Calculated properties

At the optPBE-vdW level, Fe7Co2 (#164) (remark: doubtful: it includes the strain energy of another functional's geometry) shows a heat of formation of -0.01 eV/atom. At the DFT-r2SCAN level, Bi incorporated on the Mg sublattice in B4 MgSe (substitution level 1/24) shows a total magnetization of the cell of 1 μ_B and a highest spin moment of any atom of 0.376 μ_B.